## β-gallia, point defect Fe(Ga), octahedral Ga site, neutral charge state with 5 unpaired electrons, defect concentration 1×10²⁰ cm⁻³
r2SCAN + T-matrix and Boltzmann transport results
remark: this method missed its lab check; leaves out scattering by the defect's spin or reorientation; the change in the bonds probably reaches beyond the atoms calculated
average phonon-defect scattering rate at 1.5 THz due to the mass difference only: 0.017 ns⁻¹
average phonon-defect scattering rate at 2 THz due to the mass difference only: 0.061 ns⁻¹
average phonon-defect scattering rate at 3 THz due to the mass difference only: 0.30 ns⁻¹
average phonon-defect scattering rate at 4 THz due to the mass difference only: 2.4 ns⁻¹
average phonon-defect scattering rate at 6 THz due to the mass difference only: 4.6 ns⁻¹

## 4H-carborundum, point defect Y(C), 4H, C k site, +3 charge state, off-center Y, resembling a vacancy–interstitial pair, free-carrier scattering neglected, defect concentration 1×10²⁰ cm⁻³
PBEsol (partly with r2SCAN force constants) + T-matrix and Boltzmann transport results
remark: the same calculation in r2SCAN missed its lab check on dopants that give free carriers; from a small supercell, whose images affect the defect strongly; sensitive to a small gap between the defect's levels
average phonon-defect scattering rate at 2 THz due to the mass difference only: 0.76 ns⁻¹
average phonon-defect scattering rate at 3 THz due to the mass difference only: 5.4 ns⁻¹
average phonon-defect scattering rate at 4 THz due to the mass difference only: 32 ns⁻¹
average phonon-defect scattering rate at 6 THz due to the mass difference only: 310 ns⁻¹
average phonon-defect scattering rate at 8 THz due to the mass difference only: 79 ns⁻¹
average phonon-defect scattering rate at 12 THz due to the mass difference only: 71 ns⁻¹

## zinc(II) oxide, point defect Li(Zn), net charge -1 per defect, number density 1 x 10^20/cm^3, scattering by free charge carriers excluded
r2SCAN + T-matrix and Boltzmann transport results
remark: this method missed its lab check on dopants that give free carriers
average phonon-defect scattering rate at 1.5 THz due to the mass difference only: 0.59 ns⁻¹
average phonon-defect scattering rate at 2 THz due to the mass difference only: 1.7 ns⁻¹
average phonon-defect scattering rate at 3 THz due to the mass difference only: 12 ns⁻¹
average phonon-defect scattering rate at 4 THz due to the mass difference only: 32 ns⁻¹

## IGZO (R3m), point defect Ti(Zn), ordered structure, +2 charge state, defect concentration 1×10²⁰ cm⁻³, electron-phonon scattering neglected
r2SCAN + T-matrix and Boltzmann transport results
remark: this method missed its lab check on dopants that give free carriers; the real, disordered material conducts heat much less well
average phonon-defect scattering rate at 0.5 THz due to the mass difference only: 0.00037 ns⁻¹
average phonon-defect scattering rate at 1 THz due to the mass difference only: 0.0062 ns⁻¹
average phonon-defect scattering rate at 1.5 THz due to the mass difference only: 0.034 ns⁻¹
average phonon-defect scattering rate at 2 THz due to the mass difference only: 0.14 ns⁻¹
average phonon-defect scattering rate at 3 THz due to the mass difference only: 1.9 ns⁻¹
average phonon-defect scattering rate at 4 THz due to the mass difference only: 6.0 ns⁻¹